Mg₅S₄Te (I4̄m2, No. 119) by PBE0-1/3 → calculated band-gap energy 3.72 eV